First-principles data

Q: What does RPBE give for the (001) surface of MnP-type PdSi (Pnma) (12.1 Å film)?
A: The mean density of states in a window of roughly ±0.2 eV centred on E_F is 0.422 states/eV per atom.

Q: What does PBE0@PBE give for a (100) film of GeSiN2O (about 10 Å thick (on the ordered crystal's own axes), with P for the outermost N)?
A: The calculated min. direct gap is 3.732 eV.

Task: estimate the r2SCAN meta-GGA result for a sheet of Sb4Se3Te3 (Cm) (1 layer).
Answer: calculated energy band gap 0.79 eV
Experiment gives bulk Sb2Se1.5Te1.5 (alloy) an optical gap of 0.09 eV (optical properties).

Task: estimate the r2SCAN+rVV10 result for a 2D sheet of alpha-tin monoxide (P4/nmm, #129) (4-layer slab).
Answer: E_vac − E_CBM 4.00 eV
Experiment gives SnO (P4/nmm) an electron affinity of 3.8 eV (printed film about 4 nm thick, UPS).

Q: What does HSE03 give for zinc blende gallium arsenide?
A: The calculated energy band gap is 1.11 eV.
Experiment gives GaAs (F-43m) a band gap of 1.43 eV (zincblende).

Task: estimate the GW (G0W0 from PBEsol) result for Cs2LiGaH4F2 (C2/m, #12).
Answer: calculated energy band gap 4.69 eV

Q: What does optB88-vdW give for the point defect S_{Mo}⁰ (site 1 of 2) in SnMoS2Se2 (P3m1, #156) (36-atom supercell, elemental reference states) (remark: doubtful: it includes the strain energy of another functional's geometry)?
A: The defect formation energy is 4.31 eV.

Task: estimate the AM05 result for the (1 0 0) face of HfCoNiSi2 (I-4m2, #119) (3.7 Å thick film).
Answer: calculated energy band gap 0.00 eV

Task: estimate the DFT (PBEsol) result for the point defect V_{Ge}⁰ (site 1 of 4) in SiGe (P3m1, #156) (Ge-rich case, periodic cell with 32 atoms).
Answer: defect formation energy 2.43 eV

Task: estimate the DFT (PBEsol) result for In2SbAs (Cm).
Answer: average volume per atom 31.2 Å³/atom

Q: What does HSE06 hybrid DFT give for the point defect Ge_{Si} in silica (SiO2) (P6_322, #182) (1 of 12 replaced)?
A: The calculated largest eigenvalue gap in the neighborhood of the Fermi level is 7.013 eV and the calculated energy separation between the highest filled and lowest empty states is 7.013 eV.
In the lab, undoped SiO2 (amorphous, fused silica) shows a band gap of 9.0 eV (298 K).

Task: estimate the PET-OMat-S (machine-learned potential) result for CoNiCu (Imm2, #44).
Answer: ΔH_f 0.09 eV per atom

Task: estimate the DFT (PBEsol) result for Sc5Al2InN8 (Cmm2, #35).
Answer: calculated energy band gap 0.90 eV

Q: What does HSEsol give for the (11-20) face of CsKPtCl3Br3 (R3m, #160) (7.5 Å thick film)?
A: The ionization potential is 7.50 eV.

Q: What does RPBE give for Li2AlInSe4 (I-4, #82)?
A: The harmonic mean of the directional hole effective masses is 0.596 m₀ and the formation energy referenced to the I-42d phases of LiInSe2 and LiAlSe2 is -0.253 meV per atom.

Q: What does PBE+D3(BJ) give for a 2D sheet of 6R-tantalum diselenide (R3m, #160) (3-layer slab)?
A: The mean density of states in a window of roughly ±0.2 eV centred on E_F is 0.603 states/eV per atom.

Q: What does DFT (PBEsol) give for the point defect V_{Al}⁰ in In2GaAlO6 (R3, #146) (supercell of 40 atoms)?
A: The M_tot per cell is 3 μ_B and the largest local magnetic moment (spin contribution) is 0.283 μ_B.

Q: What does HSE06 hybrid DFT give for the point defect O_{i}⁰ in lonsdaleite germanium (supercell of 36 atoms)?
A: The calculated energy separation between the highest filled and lowest empty states is 0.137 eV.

Task: estimate the DFT (PBEsol) result for the (10-10) face of Ta2NbN3 (P-62m, #189) (13.5 Å thick film).
Answer: surface formation energy 3.56 J/m²

Task: estimate the DFT (PBEsol) result for the (0 0 1) face of titanium monoboride (TiB) (Pnma, #62) (6.8 Å thick film).
Answer: mean NN distance 2.001 angstrom, slab thickness d between the centres of the outermost atoms 5.657 angstrom and smallest interatomic separation 1.723 angstrom

Q: What does DFT (PBEsol) give for the (1 0 0) face of ScAuGe (P4/nmm, #129) (11.9 Å thick film)?
A: The WF is 3.75 eV.

Task: estimate the PET-OMat-S (machine-learned potential) result for Si3C2Sn (Cm).
Answer: average volume per atom 16.2 Å³/atom

Q: What does DFT (PBE) give for the (1 1 1) face of L12 PdCu3 (Pm-3m, #221) (4.3 Å thick film)?
A: The mean density of states in a window of roughly ±0.2 eV centred on E_F is 0.443 states/eV per atom.

Q: What does revPBE give for the (11-20) face of AlTaCSi (R3m, #160) (9.2 Å thick film)?
A: The WF is 3.98 eV.